DFT results

Compound & Symmetry & System & Method & D$_{calc}$ [g/cm^3] & E$_{coh}$ [eV per atom] & Fermi-level density of states [per eV per atom] \\
\hline
NiSiP & P21/c & no spin & r²SCAN & 4.86 & 4.56 & 0.101 \\